Simulation summary

We ran DFT-r2SCAN on V2GeO4F2 (space group Pnma) (-1% equibiaxial strain in (100)) and found that its maximum spin magnetic moment on a single atom is 1.522 Bohr magnetons and its strain energy is 1.234 meV per atom.

We ran DFT-PBE on cobalt chromate (CoCrO4) (space group Pnma) and found that its maximum spin magnetic moment on a single atom is 0.567 Bohr magnetons.

When Na2VF6 (space group C2/m) is calculated with BLYP, the maximum spin magnetic moment on a single atom is 0.781 Bohr magnetons.

When AuNiF3 (space group R-3) is calculated with DFT-r2SCAN, the maximum spin magnetic moment on a single atom is 1.740 Bohr magnetons.